Crystal  Symmetry  Case  Functional  Remark  Result
trigonal ZrTaGaC  No. 164  -  WC  -  density of electronic states g(E) within roughly 0.2 eV on either side of the Fermi level 0.295 states/eV per atom
RuCo2Ni  Cm  +4.5% biaxial strain in the (010) plane, other dimensions held  r2SCAN  -  density of electronic states g(E) within roughly 0.2 eV on either side of the Fermi level 1.091 states/eV per atom; average Fermi velocity 2.663 10⁵ m/s; spin polarization near E$_F$ -48.87 %; maximum spin magnetic moment on a single atom 2.029 Bohr magnetons
orthorhombic Ba$_3$ZnAlSn$_2$  No. 44  -  vdW-DF-cx  -  density of electronic states g(E) within roughly 0.2 eV on either side of the Fermi level 0.629 states/eV per atom
Nb2RuCo3  R-3m  -1.5% biaxial strain in the (0001) plane  PBEsol  -  density of electronic states g(E) within roughly 0.2 eV on either side of the Fermi level 1.460 states/eV per atom; elastic strain energy 8.783 meV/atom; average in-plane normal stress (+ tensile, − compressive) -7.297 GPa
Nb8Fe  Fmmm  at 2 GPa  vdW-DF2  -  density of electronic states g(E) within roughly 0.2 eV on either side of the Fermi level 0.981 states/eV per atom
orthorhombic RuCo$_4$Ni$_3$  No. 25  -  BLYP  -  density of electronic states g(E) within roughly 0.2 eV on either side of the Fermi level 1.238 states/eV per atom; spin polarization near E$_F$ -34.80 %; maximum spin magnetic moment on a single atom 1.677 Bohr magnetons
1T-TiTe$_2$  -  -  r2SCAN+D3(BJ)  -  density of electronic states g(E) within roughly 0.2 eV on either side of the Fermi level 0.423 states/eV per atom; average Fermi velocity 4.037 10⁵ m/s
tetragonal PtCo$_4$Al$_5$  No. 83  -  rMGGAC  -  density of electronic states g(E) within roughly 0.2 eV on either side of the Fermi level 0.348 states/eV per atom; spin polarization near E$_F$ 33.58 %; maximum spin magnetic moment on a single atom 0.725 Bohr magnetons
Mg2PdAl  P4/mmm  -3.6% uniaxial strain along [100], other dimensions held  LAK  -  density of electronic states g(E) within roughly 0.2 eV on either side of the Fermi level 0.310 states/eV per atom; average Fermi velocity 9.539 10⁵ m/s; elastic strain energy 6.523 meV/atom; uniaxial tensile stress (negative in compression) -3.393 GPa
CrB-type MnB  -  biaxially strained by +0.8% in the (010) plane  HSE06  -  density of electronic states g(E) within roughly 0.2 eV on either side of the Fermi level 0.261 states/eV per atom; spin polarization near E$_F$ -0.22 %; maximum spin magnetic moment on a single atom 2.663 Bohr magnetons
trigonal Ga$_2$B$_2$N$_3$P  No. 156  -  rev-vdW-DF2  -  density of electronic states g(E) within roughly 0.2 eV on either side of the Fermi level 0.154 states/eV per atom
D1a WNi$_4$  -  -  LDA  -  density of electronic states g(E) within roughly 0.2 eV on either side of the Fermi level 0.920 states/eV per atom
monoclinic NbMo  No. 12  -  HSEsol  -  density of electronic states g(E) within roughly 0.2 eV on either side of the Fermi level 0.492 states/eV per atom; modulus of rigidity (Hill average) 80.22 GPa; Young's modulus (Voigt–Reuss–Hill average) 216.6 GPa; Poisson's ratio (Hill) 0.350; aggregate compressional wave velocity V$_P$ 5.989 km s⁻¹; transverse acoustic velocity v$_T$ in polycrystalline form 2.876 km s⁻¹
orthorhombic Ti$_5$Zn$_3$  No. 65  in the Ti$_5$Al$_3$ lattice  HSE06  -  density of electronic states g(E) within roughly 0.2 eV on either side of the Fermi level 0.678 states/eV per atom
monoclinic Ta$_3$Ir$_2$PdGaAlIn  No. 6  -0.75% strain applied along the [001] axis  OFR2  -  density of electronic states g(E) within roughly 0.2 eV on either side of the Fermi level 0.458 states/eV per atom
Mn2Fe5Ni3  P2/m  -  optPBE-vdW  doubtful  density of electronic states g(E) within roughly 0.2 eV on either side of the Fermi level 0.971 states/eV per atom; spin polarization near E$_F$ -2.20 %; maximum spin magnetic moment on a single atom 2.556 Bohr magnetons
tetragonal UAg$_2$Si$_2$  No. 139  -  optB88-vdW  -  density of electronic states g(E) within roughly 0.2 eV on either side of the Fermi level 1.280 states/eV per atom; spin polarization near E$_F$ 73.79 %; maximum spin magnetic moment on a single atom 2.377 Bohr magnetons
MoTaS4  P-6m2  -1.5% uniaxial strain along [0001]  rev-vdW-DF2  -  density of electronic states g(E) within roughly 0.2 eV on either side of the Fermi level 0.411 states/eV per atom
Pb2Hg3S2Te3  Imm2  at 6 GPa  r2SCAN  -  density of electronic states g(E) within roughly 0.2 eV on either side of the Fermi level 0.254 states/eV per atom
orthorhombic Cu$_5$CoPd$_3$Pt  No. 25  -  HSE06  -  density of electronic states g(E) within roughly 0.2 eV on either side of the Fermi level 0.291 states/eV per atom; spin polarization near E$_F$ -10.43 %; maximum spin magnetic moment on a single atom 2.377 Bohr magnetons
orthorhombic CdSnS$_2$  No. 38  -  HSE06  -  density of electronic states g(E) within roughly 0.2 eV on either side of the Fermi level 0.081 states/eV per atom
monoclinic CrRh$_2$Te$_4$  No. 12  biaxially strained by -3% in the (100) plane  r2SCAN  -  density of electronic states g(E) within roughly 0.2 eV on either side of the Fermi level 0.483 states/eV per atom; spin polarization near E$_F$ -20.07 %; maximum spin magnetic moment on a single atom 3.249 Bohr magnetons
orthorhombic MnFe$_2$Si$_3$  No. 65  -  MS-B86bl  -  density of electronic states g(E) within roughly 0.2 eV on either side of the Fermi level 0.448 states/eV per atom; spin polarization near E$_F$ -45.27 %; maximum spin magnetic moment on a single atom 1.869 Bohr magnetons
tetragonal ScPtAu$_2$  No. 123  -  r2SCAN-L  -  density of electronic states g(E) within roughly 0.2 eV on either side of the Fermi level 0.797 states/eV per atom; average Fermi velocity 3.520 10⁵ m/s
monoclinic TiMo$_4$  No. 12  -  r2SCAN  -  density of electronic states g(E) within roughly 0.2 eV on either side of the Fermi level 0.590 states/eV per atom
monoclinic NiPtBi$_3$  No. 11  -1.5% strain applied along the [001] axis  HSE12s  -  density of electronic states g(E) within roughly 0.2 eV on either side of the Fermi level 0.444 states/eV per atom
quaternary Heusler MnRhCoSn  F-43m  -  SOGGA11  -  density of electronic states g(E) within roughly 0.2 eV on either side of the Fermi level 0.321 states/eV per atom; average Fermi velocity 5.655 10⁵ m/s; spin polarization near E$_F$ 77.46 %; maximum spin magnetic moment on a single atom 3.497 Bohr magnetons
La2W2C3  C2/m  -  LDA  -  density of electronic states g(E) within roughly 0.2 eV on either side of the Fermi level 0.371 states/eV per atom
rhombohedral LaPdCuZn  No. 160  biaxially strained by -1.5% in the (0001) plane  HSE06  -  density of electronic states g(E) within roughly 0.2 eV on either side of the Fermi level 0.473 states/eV per atom; average Fermi velocity 5.875 10⁵ m/s; elastic strain energy 4.652 meV/atom; average in-plane normal stress (+ tensile, − compressive) -2.323 GPa
trigonal HfZr$_3$Sb$_2$As$_2$  No. 156  -  optB86b-vdW  doubtful  density of electronic states g(E) within roughly 0.2 eV on either side of the Fermi level 0.256 states/eV per atom
tetragonal Ta$_4$VFe$_5$  No. 123  -  r2SCAN  doubtful  density of electronic states g(E) within roughly 0.2 eV on either side of the Fermi level 0.676 states/eV per atom; spin polarization near E$_F$ 47.76 %; maximum spin magnetic moment on a single atom 2.119 Bohr magnetons
SrCd5Bi4  P-3m1  +0.5% uniaxial strain along [11-20]  PBEsol  -  density of electronic states g(E) within roughly 0.2 eV on either side of the Fermi level 0.273 states/eV per atom; elastic strain energy 0.032 meV/atom; uniaxial tensile stress (negative in compression) 0.102 GPa